[r²SCAN] CuPS3 (C2/m): electron–LO-phonon coupling constant α_e = 0.631, stabilisation energy of the electron polaron = 27 meV, polaron mass for electrons = 1.0 m0, hole Fröhlich coupling constant = 0.756, binding energy E_pol of a hole polaron = 32 meV, m_pol (holes) = 1.7 m0
[r²SCAN] PrCd3P3 (P63/mmc): static dielectric constant = 28
[r²SCAN] HfAu3 (Pmmn): hafnium phonon band centre = 106 cm⁻¹, gold phonon band centre = 92 cm⁻¹
[r²SCAN+rVV10] SrCuSb (P63/mmc): vibrational contribution to the free energy at 50 K = 21 meV atom⁻¹, vibrational contribution to the free energy at 100 K = 15 meV atom⁻¹, vibrational contribution to the free energy at 200 K = -10 meV atom⁻¹, vibrational contribution to the free energy at 298 K = -47 meV atom⁻¹, vibrational contribution to the free energy at 600 K = -205 meV atom⁻¹, vibrational contribution to the free energy at 1000 K = -474 meV atom⁻¹
[r²SCAN+U+rVV10 and HSE06] Cs3Mo2Cl9 (P63/mmc): static dielectric constant = 5
[r²SCAN+rVV10] Gd2SnI2 (P-3m1): single-axis rms displacement u_rms (Gd, 0 K) = 0.037 angstrom, single-axis rms displacement u_rms (Sn, 0 K) = 0.037 angstrom, single-axis rms displacement u_rms (I, 0 K) = 0.044 angstrom
[r²SCAN+SOC] Ba2LaTaO6 (R-3), n-type conduction: Seebeck coefficient at 900 K and a carrier concentration of 1e+18 cm⁻³ = -776 μV K⁻¹, Seebeck coefficient at 900 K and a carrier concentration of 1e+19 cm⁻³ = -577 μV K⁻¹, Seebeck coefficient at 900 K and a carrier concentration of 1e+20 cm⁻³ = -379 μV K⁻¹, Seebeck coefficient at 900 K and a carrier concentration of 1e+21 cm⁻³ = -183 μV K⁻¹
[r²SCAN+rVV10] Ba2YInSe5 (Cmc21), T/K = 600: κ_L,a = 1.5 W/m·K, κ_L,b = 0.57 W/m·K, lattice thermal conductivity κ_l in the c direction = 0.71 W/m·K
[HSE06+SOC] ZnIn2GeN4 (I-42m): intrinsic thermopower at 900 K with a scattering rate proportional to the density of states = -816 μV K⁻¹
[r²SCAN] BaSi4O9 (P-6c2): binding energy E_b of the Frohlich hole polaron = 438 meV, Fröhlich polaron binding energy E_p (electron) = 187 meV
[HSE06+SOC] Ca3AsN (Pm-3m), electrons: Seebeck coefficient at 600 K and a carrier concentration of 1e+18 cm⁻³ = -524 μV K⁻¹, Seebeck coefficient at 600 K and a carrier concentration of 1e+19 cm⁻³ = -328 μV K⁻¹, Seebeck coefficient at 600 K and a carrier concentration of 1e+20 cm⁻³ = -150 μV K⁻¹, Seebeck coefficient at 600 K and a carrier concentration of 1e+21 cm⁻³ = -39 μV K⁻¹
[r²SCAN+SOC] Ba3Te4O11 (P-1), electrons: Seebeck coefficient at 900 K and a carrier concentration of 1e+18 cm⁻³ = -704 μV K⁻¹, Seebeck coefficient at 900 K and a carrier concentration of 1e+19 cm⁻³ = -506 μV K⁻¹, Seebeck coefficient at 900 K and a carrier concentration of 1e+20 cm⁻³ = -307 μV K⁻¹, Seebeck coefficient at 900 K and a carrier concentration of 1e+21 cm⁻³ = -105 μV K⁻¹